First-principles data

Sc$_3$InGa$_4$O$_{12}$ [C2/m]
functional: HSE06 hybrid DFT
energy of mixing from InGaO3 and ScGaO3 in the P63/mmc structure: 7.035 meV/atom